Simulation summary

[DFT (PBEsol)] AgIn5Se8 (No. 111), Pb_{In} defect (site 2 of 2), substituted fraction x = 1/10: lattice parameter a = 5.761 Å, lattice constant c = 11.81 Å, average bond length at the dopant site (4 nearest neighbors) = 2.847 Å, per-atom volume change ΔV/V_0 = 0.500 %